DFT results

Q: What does HSE03 give for Chevrel-phase Mo$_{6}$EuSe$_{8}$?
A: The maximum local spin moment is 6.897 μB.

Q: What does r2SCAN give for the (11-20) surface of AuCoO2 [R-3m] (4.3 Å film)?
A: The maximum local spin moment is 2.653 μB.

Q: What does HISS give for the (11$\bar{2}$0) face of trigonal MnNaRb$_{2}$H$_{6}$ [P$\bar{3}$m1] (8.9 Å film) (remark: doubtful: the result may have an error that comes from the set-up or the analysis)?
A: The maximum local spin moment is 1.768 μB.

Task: estimate the vdW-DF2 result for the (100) surface of Ni5O8 [C2/m] (4.5 Å film) (remark: not the ground state).
Answer: maximum local spin moment 1.358 μB

Q: What does HSE06 give for the (11$\bar{2}$0) face of rhombohedral AuFeSr$_{2}$O$_{6}$ [R$\bar{3}$] (5.6 Å film) (remark: not the ground state)?
A: The maximum local spin moment is 2.712 μB.

Q: What does HSE12 give for thiospinel FeLu$_{2}$S$_{4}$?
A: The maximum local spin moment is 3.556 μB.

Task: estimate the HSEsol result for Rb$_{3}$MoSe$_{4}$ (rubidium molybdenum selenide) [I$\bar{4}$3m, #217].
Answer: maximum local spin moment 0.828 μB

Task: estimate the PBEsol+U result for monoclinic CuRaB$_{2}$O$_{5}$ [C2].
Answer: maximum local spin moment 0.735 μB

In the lab, MnBr2 (trigonal, P-3m1) shows an ordered moment of 5 μB (for Mn, 1.35 K).
Q: What does LDA give for MnBr2 [P63mc]?
A: The maximum local spin moment is 4.379 μB.

Task: estimate the vdW-DF-cx result for CaV2O5 [Pmmn] (remark: not the ground state).
Answer: maximum local spin moment 0.953 μB

Task: estimate the PBEsol result for the (11$\bar{2}$0) face of rhombohedral nickel trifluoride [R$\bar{3}$] (7.2 Å film).
Answer: maximum local spin moment 0.791 μB

Task: estimate the LDA result for rhombohedral InIrMg$_{2}$O$_{6}$ [R3] (remark: not the ground state; doubtful: the moment doesn't fit the electron count, so bands are partly filled on this k-mesh).
Answer: maximum local spin moment 1.029 μB

Q: What does r2SCAN give for the (100) face of tetragonal CuCsF$_{3}$ [P4/mbm] (12.9 Å film) (remark: doubtful)?
A: The maximum local spin moment is 0.772 μB.

Q: What does HSE06 give for the (100) face of tetragonal NiCs$_{2}$Cl$_{5}$ [I4mm] (18.0 Å film)?
A: The maximum local spin moment is 0.980 μB.

Task: estimate the HISS result for a two-dimensional crystal of hexagonal Ga$_{2}$Fe$_{2}$S$_{5}$ [P6$_{3}$/mmc] (1 layer) (remark: not the ground state).
Answer: maximum local spin moment 3.652 μB

Q: What does PBEsol give for dittmarite-type KH$_{2}$CoPO$_{5}$?
A: The maximum local spin moment is 2.539 μB.

Q: What does PBEsol+U give for cubic cesium hexabromouranate(IV) [Fm$\bar{3}$m]?
A: The maximum local spin moment is 2.118 μB.

Q: What does r2SCAN give for a neutral Al vacancy (VAl) in monoclinic Al$_{2}$Sc$_{3}$YN$_{6}$ [P2/m] (24-atom cell)?
A: The maximum local spin moment is 0.508 μB.

Q: What does HISS give for a two-dimensional crystal of trigonal NiMn$_{2}$O$_{8}$ [P$\bar{3}$] (1 layer)?
A: The maximum local spin moment is 1.673 μB.

Q: What does HISS give for the (11-20) surface of TlCoBiCl6 [P312] (6.7 Å film)?
A: The maximum local spin moment is 2.679 μB.

Task: estimate the rVV10+SOC result for a sheet of Ag2RuBr6 [R-3] (1 layer).
Answer: maximum local spin moment 1.112 μB

Task: estimate the r²SCAN+D3(BJ) result for an In dopant on a Sn site (InSn) in trigonal Sn$_{2}$HfBa$_{3}$O$_{9}$ [P$\bar{3}$m1] (1 in 6).
Answer: maximum local spin moment 0.065 μB

Q: What does LDA give for the (100) face of tetragonal NiRb$_{2}$Cl$_{5}$ [I4mm] (14.1 Å film)?
A: The maximum local spin moment is 0.638 μB.

Task: estimate the r2SCAN result for Sc substituting for Nb in rhombohedral KNbO3 [R3m] (1 in 7).
Answer: maximum local spin moment 0.128 μB

Q: What does GAM give for NdSc3O8 [Cm]?
A: The maximum local spin moment is 3.120 μB.

Task: estimate the HSE06 result for monoclinic VLaOSe$_{2}$ [C2/m].
Answer: maximum local spin moment 1.939 μB

Q: What does HISS give for the (010) surface of Mn2TiSe4 [Cm] (7.0 Å film)?
A: The maximum local spin moment is 4.645 μB.

Task: estimate the HLE17 result for a neutral As vacancy (VAs) in trigonal BiK$_{3}$As$_{6}$Se$_{12}$ [P$\bar{3}$] (44-atom cell).
Answer: maximum local spin moment 0.321 μB

Q: What does PBEsol give for the (11$\bar{2}$0) face of rhombohedral NiMnF$_{6}$ [R$\bar{3}$] (7.4 Å film)?
A: The maximum local spin moment is 2.685 μB.

Task: estimate the rev-vdW-DF2 result for trigonal VHfBr$_{6}$ [P$\bar{3}$1m].
Answer: maximum local spin moment 2.463 μB

Task: estimate the HISS result for trigonal PtTiSTe$_{3}$ [P3m1].
Answer: maximum local spin moment 0.068 μB

Task: estimate the MS-PBEl result for a two-dimensional crystal of monoclinic TlMoOCl$_{4}$ [C2] (2 layers).
Answer: maximum local spin moment 0.826 μB